Calculated properties

1. rutile magnesium difluoride [#136], phosphorus interstitial (P_i): r2SCAN with HSE06 band edges (remark: a lower state may be missing; an unsure finite-size correction; the host's gap may be too narrow) E(3+/5+) - E_VBM 2.38 eV, E_CBM - E(3+/5+) 7.09 eV, E(2+/3+) - E_VBM 3.65 eV, E_CBM - E(2+/3+) 5.81 eV, E(+/2+) - E_VBM 4.57 eV, E_CBM - E(+/2+) 4.89 eV
2. 1T-HfS2 [P-3m1], interstitial B: r2SCAN+rVV10 with HSE06 band edges + a hydrogenic model with r2SCAN's band mass (remark: a lower state may be missing; the guest may have taken a host atom's site; not converged with the cell's size) E(2+/3+) - E_VBM 1.64 eV, E_CBM - E(2+/3+) 0.21 eV